We ran r²SCAN+rVV10 on W2As3S4 (space group P312) and found that its calculated VBM–CBM gap is 0.84 eV.
We ran r2SCAN on Ti4GaC3 MAX phase and found that its calculated density is 5.18 g cm⁻³, its formation energy ΔE_cp relative to the most competing phases is -3 meV atom⁻¹, its atomization energy per atom is 6.49 eV atom⁻¹ and its DOS at E_F is 0.22 per eV per atom.
When In3AsSe3 (space group R3m) is calculated with HSE06, the calculated VBM–CBM gap is 1.38 eV.
We ran r²SCAN+rVV10 on Pd2Bi (space group #194) and found that its mean atomic volume is 18.4 A^3/atom.
We ran r2SCAN on hexagonal nickel nitride and found that its bulk modulus is 222 GPa.
When W16Mo15Ru (space group #71) is calculated with r2SCAN, the total magnetic moment per atom is 0.00 Bohr magnetons per atom.
We ran r2SCAN on Ta4Ni2Rh7Pt7 (space group #123) (remark: the magnetic order is undecided) and found that its total magnetic moment per atom is 0.07 Bohr magnetons per atom.
When TiVTe4 (space group #10) is calculated with r²SCAN+D4, the modulus of elasticity in shear is 17 GPa and the tensile modulus is 44 GPa.
We ran r2SCAN on V7Ir (space group #139) and found that its mean atomic volume is 13.2 A^3/atom.
When a (210)-oriented Sc2WAl3 surface (space group #212) is calculated with r2SCAN, the electron work function is 3.98 eV.
We ran r2SCAN on LiSbS2 (space group #62) and found that its modulus of elasticity in shear is 16 GPa and its tensile modulus is 42 GPa.
We ran r²SCAN+rVV10 on K7BaSbTe3 (space group #71) and found that its E_f is -1.13 eV atom⁻¹.
We ran r2SCAN on Va_O⁰ in Sr7LaFeNb15O48 (space group #1) (O-rich growth conditions) and found that its formation energy E_f is 1.29 eV.
When WPtAg (space group #129) (spin-restricted) is calculated with r2SCAN, the mean atomic volume is 16.0 A^3/atom.
We ran r2SCAN on a (10-11)-oriented Zr37N38 surface (space group #148) and found that its electron work function is 3.11 eV.
When Sc2Hf8Sn2N9 (space group #166) is calculated with r2SCAN, the calculated density is 11.29 g cm⁻³, the formation energy ΔE_cp relative to the most competing phases is 45 meV atom⁻¹ and the DOS at E_F is 0.23 per eV per atom.
When Ti5Mo2Zn2C6 (space group #166) is calculated with r2SCAN, the formation energy ΔE_cp relative to the most competing phases is 10 meV atom⁻¹ and the DOS at E_F is 0.22 per eV per atom.
We ran PBEsol on LiCuAl2 (space group F-43m) and found that its total magnetic moment per atom is 0.00 Bohr magnetons per atom.
We ran r2SCAN on the (110) surface of CsGeOF (space group Pna21) and found that its surface energy is 0.18 J/m2.
We ran r²SCAN+rVV10 on CsPaO3 (space group #221) and found that its E_f is -3.36 eV atom⁻¹.
We ran r²SCAN+rVV10 on BiSb3S6 (space group #26) and found that its bulk modulus is 32 GPa.
We ran r2SCAN on KThPt4 (space group #155) and found that its E_f is -0.82 eV atom⁻¹.
When Sr2Al2C2O (space group R-3m) is calculated with r2SCAN, the calculated density is 4.27 g cm⁻³, the formation energy ΔE_cp relative to the most competing phases is 8 meV atom⁻¹ and the atomization energy per atom is 5.12 eV atom⁻¹.
When the (111) surface of HfNbBC (space group Cmcm) is calculated with the study of adsorption in HSE06 (starting from r²SCAN's structures), the HSE06 adsorption energy of H is -0.69 eV.